Simulation summary

Within the relaxation of a second structure type (r2SCAN), beta-SrBr2 is found to have a change in DFT band gap on going to the rutile structure of 0.27 eV and a relative change in volume on going to the rutile phase of 16.2 %.